{"compound": "La3Ga3Al2SnO14", "space_group": "P321, #150", "method": "HSE06", "computed band gap [eV]": 5.54}
{"compound": "Na4NpO5", "space_group": "I4/m, #87", "method": "r2SCAN+U", "maximum atomic magnetic moment μ_max [μ_B]": 1.02, "μ_0M [T]": 0.00, "energy of the lowest non-ferromagnetic order relative to the ferromagnetic state [meV per magnetic atom]": -3}
{"compound": "ZnInAl2As3Se", "space_group": "Cm", "system": "temperature: 300", "method": "Boltzmann equation in PET-MAD, on a structure that the potential relaxed and DFT didn't", "direction-averaged lattice thermal conductivity at 300 K from the phonon BTE with a machine-learning interatomic potential [W/(m·K)]": 12.30, "κ_L along the highest-κ_L direction (BTE, MLIP, 300 K) [W/(m·K)]": 13.27, "lowest directional lattice thermal conductivity at 300 K from the Boltzmann transport equation with a machine-learning interatomic potential [W/(m·K)]": 11.19, "highest-to-lowest directional ratio of lattice thermal conductivity κ_l at 300 K obtained by solving the BTE with a machine learning potential (MLP)": 1.19, "orientation-averaged phonon thermal conductivity at 300 K excluding phonon-isotope scattering (BTE with MLIP force constants) [W/(m·K)]": 12.48, "average phonon broadening relative to mode frequency at 300 K from the BTE with a machine-learning force field [%]": 0.80}
{"compound": "YNbRu4Sn2", "space_group": "P4/mmm", "method": "r²SCAN", "E_form [eV/atom]": -0.45}
{"compound": "thallium(I) oxide (Tl2O)", "space_group": "R-3m, #166", "method": "r2SCAN+rVV10", "shear modulus [GPa]": 14, "modulus of elasticity in tension [GPa]": 36}
{"compound": "SrAu2Sn2", "space_group": "P4/nmm", "system": "(112) surface", "method": "r²SCAN", "workfunction [eV]": 3.95}
{"compound": "ZnHfN2", "space_group": "P3m1, #156", "system": "temperature: 300, mass of: Hf, mass: 72.6", "method": "Boltzmann equation in r2SCAN, with Hf's mass set to 72.6", "κ_l,avg (300 K, BTE, r2SCAN, mass of one element modified) [W/(m·K)]": 8.82, "r2SCAN Boltzmann-transport lattice thermal conductivity κ_l along the best-conducting direction at 300 K after mass substitution on one element [W/(m·K)]": 9.40, "smallest principal component of the lattice thermal conductivity tensor at 300 K from the Boltzmann transport equation with r²SCAN and a modified mass for one element [W/(m·K)]": 7.67, "κ_lat anisotropy ratio (max/min) at 300 K from the r2SCAN phonon BTE with mass substitution on a single element": 1.22, "mean phonon thermal conductivity of the isotopically pure crystal at 300 K from the Boltzmann transport equation in r2SCAN, with the mass of one element altered [W/(m·K)]": 8.95, "average frequency-normalised phonon broadening at 300 K from Boltzmann transport in r2SCAN with a modified mass for one element [%]": 3.35}
{"compound": "Cs3Lu2Ge3TaTeO16", "space_group": "Cm, #8", "method": "r2SCANh", "static k value": 7.3}